hybrid DFT (HSE06) run on monoclinic hafnium oxide [#14], Au replacing Hf (AuHf), charge +2, spin 1/2, about C1 symmetry, nucleus: Hf with 7 O at 2.02 to 2.24 Å, 2.15 Å from the atom with the most spin (remark: the isotropic part lacks core polarization) finished: ¹⁷⁷Hf A-tensor eigenvalue of smallest magnitude = -16.9 MHz, ¹⁷⁷Hf principal hyperfine coupling constant (middle by magnitude) = -18.1 MHz, ¹⁷⁷Hf A-tensor eigenvalue of largest magnitude = -19.4 MHz